First-principles data

Calculations on diffusion of the Si self-interstitial along the (114)[1-10] symmetric tilt grain boundary in C11b WSi2 with PBEsol (remark: not checked against measurements) yield a point-defect segregation energy from bulk WSi$_{2}$ (negative if exothermic) of -4.13 eV.